Q: What does HSE06 on r2SCAN+rVV10 geometries give for a free-standing (110) slab of tetragonal (P42/nmc) Hf0.5Zr0.5O2 with 6 cation layers ((hkl) in the 3.6 × 3.6 × 5.2 Å cell setting, Hf/Zr ordered in alternate planes, in-plane εxx = εyy = -3%, no adsorbates) (remark: not checked against measurements; it may have no barrier to the lower form; only metastable; the k-mesh can miss a band edge)?
A: The mean ionization potential (IP) of the top and bottom surfaces is 8.59 eV, the χ (mean of both faces) is 3.34 eV and the theoretical E_gap (counting any surface states) is 5.2 eV.

Q: What does r2SCAN+rVV10 give for a freestanding HfO2 membrane with (101) faces and 8 cation layers, derived from the monoclinic P21/c polymorph (double-sided H2O adsorption, 2 per side per 41 Å² cell) (remark: not checked against measurements; sensitive to the arrangement of H; the k-mesh can miss a band edge)?
A: The mean ionization potential (IP) of the top and bottom surfaces is 7.12 eV, the χ (mean of both faces) is 2.25 eV and the theoretical E_gap (counting any surface states) is 4.9 eV.